Computed values

## Fe₄MoHf₅ [P4/mmm], (110) face, 8.8 Å film
r²SCAN results
workfunction: 4.5 eV

## RuMn₄Hf₅ [P4/mmm], (110) face, 6.7 Å film
GGA-PBEsol results
workfunction: 4.4 eV

## TiHf₅N₅ [C2/m], (100) face, 9.4 Å film
HSE results
workfunction: 3.3 eV

## Au₃Sr [R3̄m], (112̄0) face, 9.3 Å film
vdW-DF3-opt1 results
remark: doubtful
workfunction: 4.4 eV

## Rh₂MgSi [Fm3̄m], (110) face, 10.5 Å film
r2SCAN+D3(BJ) results
workfunction: 4.4 eV

## ordered BiSbSe₁.₅Te₁.₅, I incorporated on the Se sublattice (3-fold site) in a sheet, 1 in 6
optB86b-vdW results
workfunction: 4.5 eV

## In₂ZnIr [P6₃/mmc], (0001) face, 8.6 Å film
HSE12 results
workfunction: 3.6 eV

## NbNiGe [Pnma], (100) surface, 9.4 Å film
optB86b-vdW results
workfunction: 4.9 eV